Ca4ZnCu5In2 in Amm2
functional: r2SCAN+D3(BJ)
theoretical band-gap energy: 0.00 eV